Q: What does r²SCAN+U give for Sr2CoSnO6 in P4/mmm?
A: The average Sr Bader charge is 1.64 e, the average Co Bader charge is 1.76 e, the average Sn Bader charge is 2.64 e and the average O Bader charge is -1.28 e.

Q: What does r²SCAN give for Mg4Pd2CuAu in R-3m?
A: The average Mg Bader charge is 1.59 e, the average Pd Bader charge is -1.69 e, the average Cu Bader charge is -1.13 e and the average Au Bader charge is -1.84 e.

Task: estimate the r²SCAN result for Rb3AuSn4 in Pmmn.
Answer: average Rb Bader charge 0.76 e, average Au Bader charge -0.89 e and average Sn Bader charge -0.35 e

Q: What does r²SCAN give for TiV2B in Cmcm?
A: The average Ti Bader charge is 1.15 e, the average V Bader charge is 0.32 e and the average B Bader charge is -1.80 e.

Q: What does r²SCAN give for CsTl(SeO4)2 in R-3?
A: The average Cs Bader charge is 0.92 e, the average Tl Bader charge is 1.83 e, the average Se Bader charge is 2.96 e and the average O Bader charge is -1.08 e.

Q: What does r²SCAN give for Co2CuAl3 in P4/mmm?
A: The average Co Bader charge is -2.16 e, the average Cu Bader charge is -1.32 e and the average Al Bader charge is 1.88 e.

Q: What does r²SCAN give for Mg2IrGa6 in P-3m1?
A: The average Mg Bader charge is 1.61 e, the average Ir Bader charge is -2.09 e and the average Ga Bader charge is -0.19 e.

Task: estimate the r²SCAN result for RbBeAsO4 in Pna21.
Answer: average Rb Bader charge 0.89 e, average Be Bader charge 1.77 e, average As Bader charge 2.88 e and average O Bader charge -1.38 e